Compound & Space group & Method & Remark & Result \\
\hline
Ni$_{5}$GaAl$_{4}$ & #123 & r²SCAN & - & minimum Ni–Al interatomic distance 2.48 Å; minimum Ni–Ga interatomic distance 2.49 Å \\
Rb$_{3}$PrSm$_{2}$Te$_{6}$ & #12 & HSE06 & 4f levels left out & calculated smallest direct gap 2.48 eV \\
LiCuScF$_{6}$ & #102 & r2SCAN+U & - & principal EFG component V$_{zz}$ at the Li site -0.094 ×10²¹ V/m²; η of the EFG at Li 0.15; magnitude of e²qQ/h at the Li site 0.091 MHz; highest pure quadrupole resonance frequency of lithium 0.046 MHz; principal EFG component V$_{zz}$ at the Cu site 30.7 ×10²¹ V/m²; η of the EFG at Cu 0.19 \\
TlH2PO4 & P21/c & r²SCAN & - & heat of formation -1.66 eV/atom \\
Li3ScTi2S6 & P-1 & r²SCAN & - & mean atoms-in-molecules (AIM) basin volume for Li 3.6 Å3; mean atoms-in-molecules (AIM) basin volume for Sc 9.8 Å3; mean atoms-in-molecules (AIM) basin volume for Ti 9.7 Å3; mean atoms-in-molecules (AIM) basin volume for S 27.0 Å3 \\
BaCa$_{2}$V$_{2}$O$_{8}$ & #148 & r²SCAN & - & modulus of rigidity (G) 40.4 GPa; modulus of elasticity 105 GPa; Poisson's ratio (μ) 0.30; mass density 4.19 g cm⁻³; incompressibility K 88.6 GPa; universal anisotropy factor A$_{U}$ 0.92 \\
Ti$_{2}$NiAs & #11 & r²SCAN & - & real part of the dielectric constant at a wavelength of 633 nm 6.5; ε″(633 nm) 20 \\
Nb$_{2}$CoB$_{2}$ & #71 & r²SCAN & - & magnitude of e²qQ/h at the Co site 13.9 MHz; highest pure quadrupole resonance frequency of cobalt 2.93 MHz; principal EFG component V$_{zz}$ at the B site 0.40 ×10²¹ V/m²; η of the EFG at B 0.48; magnitude of e²qQ/h at the B site 0.391 MHz; highest pure quadrupole resonance frequency of boron 0.203 MHz \\
Sr$_{3}$Al$_{2}$Ge$_{3}$ & #63 & r²SCAN & metallic, and in good metals electrons carry most of the heat & Pugh ratio (K/G) 1.66; longitudinal elastic wave velocity (v$_{l}$) 4.19 km/s; shear-wave speed c$_{s}$ 2.42 km/s; mean sound velocity v$_{m}$ 2.69 km/s; T$_{Debye}$ 271 K; minimum lattice thermal conductivity κ$_{min}$ 0.58 W/m-K \\
Cs3K3CaBr8 & R-3m & r2SCAN + spin-orbit coupling & - & spin-splitting energy ΔE (VB) 0.00 meV; valence-band spin-splitting coefficient α 0.00 eV Å; conduction-electron spin splitting 0.00 meV; coefficient α of the linear-in-k spin splitting in the conduction band 0.00 eV Å \\
CoNiPd$_{2}$ & #123 & r²SCAN & - & DOS at the Fermi level 0.95 per eV per atom \\
TbRh3B & Pm-3m & r²SCAN & - & mean atoms-in-molecules (AIM) basin volume for Tb 14.7 Å3; mean atoms-in-molecules (AIM) basin volume for Rh 17.2 Å3; mean atoms-in-molecules (AIM) basin volume for B 6.5 Å3 \\
NiPtSb$_{4}$ & #10 & r²SCAN & - & minimum Ni–Sb interatomic distance 2.53 Å; minimum Pt–Sb interatomic distance 2.68 Å \\
MoFeIr$_{6}$ & #123 & r²SCAN & - & mean atoms-in-molecules (AIM) basin volume for Mo 11.2 Å3; mean atoms-in-molecules (AIM) basin volume for Fe 9.3 Å3; mean atoms-in-molecules (AIM) basin volume for Ir 15.4 Å3 \\
Rh$_{2}$Pt$_{6}$Cu & #12 & r2SCAN + spin-orbit coupling & - & magnetic anisotropy energy density 2.64 MJ/m³; anisotropy energy E$_{ani}$ 1.1 meV per magnetic atom; anisotropy field B$_{a}$ 24 T; hardness parameter κ 6.50; theoretical (BH)_max 16 kJ/m³; spin part of the magnetisation 0.28 T \\
GdAmV$_{2}$O$_{8}$ & #119 & r2SCAN shifted to the HSE06 gap & - & direct-transition absorption onset at α = 1 × 10⁴ cm⁻¹ 3.02 eV; calculated excess of the optical onset over the energy gap 0.04 eV; direct-transition absorption onset at α = 10 × 10⁴ cm⁻¹ 4.39 eV; coefficient of direct absorption for 589 nm light 0.00 per μm; ideal PCE at 0.5 μm absorber thickness (direct transitions only) 2.1 % \\
Y$_{3}$AuO$_{6}$ & #2 & r2SCAN shifted to the HSE06 gap & - & refractive index for 589 nm light polarised at an angle of 37° to the a-axis 1.96; refractive index (589 nm, 25° from c) 2.19; refractive index at 589 nm in a direction 13° from the b axis 2.27 \\
NaTlMgCl$_{6}$ & #163 & r2SCAN + spin-orbit coupling & - & spin-splitting energy ΔE (VB) 0.00 meV; valence-band spin-splitting coefficient α 0.00 eV Å; conduction-electron spin splitting 0.00 meV; coefficient α of the linear-in-k spin splitting in the conduction band 0.00 eV Å \\
Ti$_{3}$NbNi$_{12}$ & #123 & r²SCAN & - & N_3d(E$_{F}$) of Ti in states/(eV·Ti atom) 0.80; N_4d(E$_{F}$) of Nb in states/(eV·Nb atom) 2.59; N_3d(E$_{F}$) of Ni in states/(eV·Ni atom) 0.34 \\
Ag$_{3}$ReBr$_{6}$Cl$_{2}$ & #12 & r2SCAN+rVV10 & - & N(E$_{F}$) with SOC 0.37 per eV per atom \\
FeCoAl$_{2}$ & #123 & r²SCAN & - & bulk resistivity times mean free path along the axis where the product is largest 13.2 ×10⁻¹⁶ Ω m²; spin polarization of the current -18 % \\
Sr$_{3}$Al$_{11}$ & #71 & r²SCAN & - & volume per atom 21.8 Å^3/atom \\
Na2CaPuCl8 & P2/m & r2SCAN+rVV10 shifted to the HSE06 gap & - & refractive index (589 nm, 44° from c) 1.82; RI at 589 nm (along b) 1.87; refractive index for 589 nm light polarised at an angle of 45° to the a-axis 1.90 \\
ZrPtSb & #62 & r²SCAN & - & volume per atom 20.1 Å^3/atom \\